Calculated properties

crystal, case, method, remark, result
"Si(100)-(2×1), with one H on each dimer atom", "etch step F2(g) → F (on a further Si) + F (on the site's own Sn and its neighbour Si), with the surface's Sn-Si parted (the first reaction of F2 near the Sn-Si back bond of (*Si)2(*SiH)SnH; Sn in place of the reacting Si atom), 1.18 nm² cell", HSE06-D3(BJ)//r2SCAN+rVV10, "its k-points omit Γ, so the gap may be too wide", "computed E_gap (thin slab, incl. surface states, before reaction) 2.08 eV; energy of the highest occupied state of the initial slab, referenced to vacuum -5.39 eV; LUMO level of the slab before the etch step (E_vac = 0) -3.31 eV; computed energy gap E_g of the thin slab with its surface states after reaction, before product desorption 1.46 eV"
"β-Si3N4(0001) (NH2: 6.0 nm⁻², NH: 6.0 nm⁻²)", "etch step (*N)HfF3 + HF(g) → *NH + HfF4(g) (HF breaking the last Hf-N back bond; once the site has reacted with 2 HF; Hf in place of the reacting Si atom; the site also has a dative bond to *NH2), 1.50 nm² supercell", HSE06-D3(BJ)//r2SCAN+rVV10, -, "computed E_gap (thin slab, incl. surface states, before reaction) 4.67 eV; energy of the highest occupied state of the initial slab, referenced to vacuum -5.73 eV; LUMO level of the slab before the etch step (E_vac = 0) -1.06 eV; computed thin-slab band gap including surface states after the reaction step and removal of any gaseous product 4.18 eV; position of the slab's highest occupied electronic level after the step and loss of any gaseous product (vacuum level set to zero) -4.90 eV; slab LUMO energy vs. vacuum after reaction, with any gas-phase product removed -0.71 eV"
α-cristobalite SiO2(101) with 4.9 single silanols per nm², "etch step (*O)GeF3 + HCl(g) → *OH + GeClF3(g) (HCl breaking the last Ge-O back bond; once the site has reacted with 2 HF; Ge in place of the reacting Si atom; the site also has a dative bond to *OH), 1.63 nm² cell", HSE06-D3(BJ)//r2SCAN+rVV10, -, "computed E_gap (thin slab, incl. surface states, before reaction) 6.71 eV; energy of the highest occupied state of the initial slab, referenced to vacuum -8.94 eV; LUMO level of the slab before the etch step (E_vac = 0) -2.24 eV; computed thin-slab band gap including surface states after the reaction step and removal of any gaseous product 7.46 eV; position of the slab's highest occupied electronic level after the step and loss of any gaseous product (vacuum level set to zero) -9.00 eV; slab LUMO energy vs. vacuum after reaction, with any gas-phase product removed -1.54 eV"